orthorhombic La2Co4B2SiGe in Amm2 by r2SCAN+rVV10 -> ΔE_f -0.47 eV per atom
BaGaBO3F2 in P63/m by HSE06 (remark: doubtful: it includes the strain energy of another functional's geometry) -> ΔE_f -2.92 eV per atom